PBEsol ΔSCF on r²SCAN geometries run on zinc blende indium(III) phosphide, P–Mg complex (P_In–Mg_In), charge +1, atom: Mg with 4 P at 2.48 to 2.63 Å, part of the defect (remark: such values missed their lab check, which had only other elements; one k-point can split like atoms by about 0.3 eV; the frozen core may make Mg's shifts 10 to 20% too large) finished: ΔEB(Mg 2p) relative to Mg_In (q = -1) = 0.65 eV